DFT results

According to PBE bands matched to HSE06, with golden-rule ionisation and PBE phonon scattering in an energy-diffusion equation, a 1.1-micrometre layer of AlAs containing 1 × 10¹⁵ dopant atoms per cubic centimetre has an E-field for a hole avalanche coefficient βp of 10⁴ cm⁻¹ of 0.537 MV/cm.